Within r2SCAN, the SrPbGeO4 (010) surface (P212121) is found to have a surface energy of 0.60 J/m2. the Cu2NiTeO6 (100) surface (I212121) was studied in r2SCAN+U, where its surface energy equals 1.38 J/m2. Within r2SCAN, the AgSbN2 (103) surface (I-42d) is found to have a surface energy of 0.76 J/m2. A (102) slab of zirconium titanium arsenide (ZrTiAs) (Pnma) was studied in r2SCAN+rVV10, where its surface energy equals 2.19 J/m2. Within r2SCAN, the (111) surface of pyrochlore La2Hf2O7 (Fd-3m) is found to have a surface energy of 1.20 J/m2. Within r2SCAN, a (331) slab of bismuth gallium oxide (BiGaO4) (Cmmm) is found to have a surface energy of 0.85 J/m2. Within r2SCAN+rVV10, a (-121) slab of mercury indium iridium selenide (Hg7In32IrSe24) (P1) is found to have a surface energy of 0.42 J/m2. the intermetallic Li12Cd6In (01-12) surface (R-3) was studied in r2SCAN, where its surface energy equals 0.67 J/m2.